Calculated properties

4H-CSi, Be incorporated on the Si sublattice neighboring S incorporated on the C sublattice, 4H polytype, charge +1, spin 1/2, on the hexagonal site of Si and the quasi-cubic site of C, about C1 symmetry, nucleus: Si with 4 C at 1.87 to 1.89 Å, 1.87 Å from the atom with the most spin, the lower in isotropic coupling's size of 2 such / HSE (remark: the isotropic part lacks core polarization) / principal ²⁹Si hyperfine value (smallest in size): 23.3 MHz / principal ²⁹Si hyperfine value (middle in size): 24.0 MHz / principal ²⁹Si hyperfine value (largest in size): 25.3 MHz